Simulation summary

According to DFT (r2SCAN), Zn diffusion along the Σ9 (221)[1-10] symmetric tilt grain boundary in fcc Rh (remark: this method missed its lab check) has an activation energy for migration of the Zn–vacancy pair on Rh sites along [1-10] of 1.04 eV, an activation energy for migration of the Zn–vacancy pair on Rh sites along [11-4] of 1.15 eV, an E<sub>m</sub>(Zn_i) along [1-10], interstitial or interstitialcy of 0.81 eV and an E<sub>m</sub>(Zn_i) along [11-4], interstitial or interstitialcy of 1.86 eV.